{"compound": "CdHgBe4S6", "space_group": "P3m1", "method": "DFT (r2SCAN)", "formation energy [eV per atom]": -0.86}
{"compound": "L21 HfCo₂Ga", "method": "SOGGA", "formation energy [eV per atom]": -0.54}